DFT results

Re3S4Br (P21/c), (010) surface, ending in S over S and ReBr, from the bulk band edges | r²SCAN | conduction band minimum below the vacuum level 4.29 eV
(10-12)-oriented Fe2BP3O12 surface (No. 176), top layer O, then a half-occupied layer of O, a half-occupied layer of O, a half-occupied layer of O, P, P, Fe and 2 O, from the bulk band edges | r2SCAN+U | conduction band minimum below the vacuum level 6.82 eV